RhPCl2, two-dimensional structure by HSE06 hybrid DFT (remark: doubtful) => ionization potential 7.8 eV
GeS, sheet by optPBE-vdW (remark: doubtful) => ionization potential 6.7 eV